Computed values

diffusion of the interstitial N along the coincidence interface of Al3Sc(111) with N-terminated wurtzite AlN(000-1), matched at 4:13 surface cells, rotated by 13.9°, AlN strained by 3.2% and 3.2% | r2SCAN meta-GGA (remark: this method missed its lab check; an idealized interface) | energy change on moving the defect from bulk Al3Sc to the boundary (negative if energetically favourable): -1.56 eV